- layered hexagonal polymorph of AlN with its layers kept planar, in-plane cell vectors of the wurtzite phase's (0001) plane scaled by +3% biaxial strain: PBEsol (remark: not checked against measurements) lattice parameter a 3.206 angstrom, lattice constant c 4.257 angstrom
- (Zn, Hf)-codoped w-AlN with Zn on 16.7% and Hf on 16.7% of cation sites, stress-free, Al<sub>32</sub>Zn<sub>8</sub>Hf<sub>8</sub>N<sub>48</sub> SQS supercell, one configuration: r²SCAN (remark: not checked against measurements) lattice parameter a 3.218 angstrom, lattice constant c 5.067 angstrom
- 180° DW on (21-30) in wurtzite-type Ga<sub>0.815</sub>Sc<sub>0.185</sub>N, IDB*, kink density 1 per 2.5 cells, wall displacement via kink migration, single random-alloy realization, 216 sites: r2SCAN+rVV10 unit-cell parameter a in the single-domain state 3.239 angstrom, single-domain lattice parameter c 5.208 angstrom
- In3 Pd2 (space group No. 164): RPBE lattice parameter a 4.6746 angstrom, lattice parameter c 5.6483 angstrom [experiment: a = 4.535, c = 5.512 Å (D5_13)]
- polar orthorhombic (Pca21) Hf0.5Zr0.5O2 with Mg on 3.12% of the cation sites and compensating vacancies on 1.56% of the O sites, (111) film at -3% biaxial strain, one quasi-random Zr16Hf15MgO63 cell: PBEsol (remark: not checked against measurements) lattice parameter a 5.166 angstrom, b-axis lattice constant 4.994 angstrom, lattice constant c 5.023 angstrom
- rutile-type TiO<sub>2</sub>, P1 phase, epitaxially strained in the (101) plane to match MoO<sub>2</sub>, axes of the ideal rutile parent cell: LDA (remark: not checked against measurements) lattice parameter a 4.595 angstrom, b-axis length 4.814 angstrom, lattice parameter c 2.891 angstrom, volume per formula unit 31.93 Å³, max(abs(α − 90°), abs(β − 90°), abs(γ − 90°)) 2.8 degrees
- zinc-blende AlN co-doped with 4.17% Mg on the cation sublattice and 4.17% O on the anion sublattice, stress-free, Al<sub>46</sub>Mg<sub>2</sub>N<sub>46</sub>O<sub>2</sub> SQS supercell, one configuration: r2SCAN+rVV10 (remark: not checked against measurements) lattice parameter a 4.374 angstrom
- Rh1 Ti2 (space group No. 139): RPBE lattice parameter a 3.091 angstrom, lattice parameter c 9.931 angstrom [experiment: a = 3.06, c = 9.81 Å (MoSi2 type, alloy with 30 at.% Rh)]
- SrTiO<sub>3</sub> (perovskite, 4 f.u.) with Mg-for-Ti substitution (×1) and O vacancy (×1), Pm-symmetry configuration, lowest in energy of those found, stress σ = 0, pseudocubic directions with c ≥ b ≥ a: LDA (remark: not checked against measurements) lattice parameter a 3.852 angstrom, b-axis length 3.877 angstrom, lattice parameter c 3.890 angstrom, volume per formula unit 58.10 Å³, mean octahedron–anion–octahedron bond angle 167.4 degrees, max(abs(α − 90°), abs(β − 90°), abs(γ − 90°)) 0.3 degrees
- Ce-doped polar orthorhombic ZrO<sub>2</sub> (Pca2₁) with Ce on 25% of cation sites, stress-free, Zr<sub>24</sub>Ce<sub>8</sub>O<sub>64</sub> SQS supercell, one configuration: PBEsol (remark: the polar phase is strongly distorted) lattice parameter a 5.303 angstrom, b-axis lattice constant 5.161 angstrom, lattice constant c 5.184 angstrom
- anion-substituted WZ Al<sub>0.67</sub>Sc<sub>0.33</sub>N ([As] = 2.08% of anions), stress-free, Al<sub>32</sub>Sc<sub>16</sub>N<sub>47</sub>As SQS supercell, one configuration: HSE06 (remark: not checked against measurements) lattice parameter a 3.283 angstrom, lattice constant c 5.009 angstrom
- perovskite SrTiO3 with 1 Al for Ti and 1 F for O in 8 formula units, lowest arrangement found, stress-free, space group P1, pseudocubic axes a ≤ b ≤ c: LDA (remark: not checked against measurements) lattice parameter a 3.829 angstrom, b-axis length 3.847 angstrom, lattice parameter c 3.858 angstrom, volume per formula unit 56.81 Å³, mean octahedron–anion–octahedron bond angle 171.2 degrees, max(abs(α − 90°), abs(β − 90°), abs(γ − 90°)) 0.1 degrees
- anatase TiO<sub>2</sub> supercell of 8 formula units with 1 Al and 1 Sb substituting for Ti, most stable configuration found, cell and ions fully relaxed, P-42m symmetry, ideal anatase axes (a ≤ b): LDA (remark: not checked against measurements) lattice parameter a 3.734 angstrom, b-axis length 3.734 angstrom, lattice parameter c 9.592 angstrom, volume per formula unit 33.43 Å³
- aluminum- and silicon-doped Pca2_1 Hf<sub>0.5</sub>Zr<sub>0.5</sub>O<sub>2</sub> with the two dopants on 6.25% and 3.12% of the cation sites respectively and 1.56% of the O sites vacant for charge compensation, stress-free, Zr<sub>15</sub>Hf<sub>14</sub>Al<sub>2</sub>SiO<sub>63</sub> SQS supercell, one configuration: HSE06 (remark: not checked against measurements; the polar phase is strongly distorted) lattice parameter a 5.265 angstrom, b-axis lattice constant 4.995 angstrom, lattice constant c 5.049 angstrom
- polar orthorhombic (Pca21) Hf0.5Zr0.5O2 with Ni on 6.25% of the cation sites and compensating vacancies on 3.12% of the O sites, stress-free, one quasi-random Hf15Zr15Ni2O62 cell: PBEsol (remark: not checked against measurements) lattice parameter a 5.220 angstrom, b-axis lattice constant 5.031 angstrom, lattice constant c 5.068 angstrom
- AlN (wurtzite, anion-site occupancy: C 4.17%, O 4.17%), no applied stress or strain, modeled with an Al<sub>48</sub>C<sub>2</sub>N<sub>44</sub>O<sub>2</sub> cell: LDA (remark: not checked against measurements) lattice parameter a 3.096 angstrom, lattice constant c 4.949 angstrom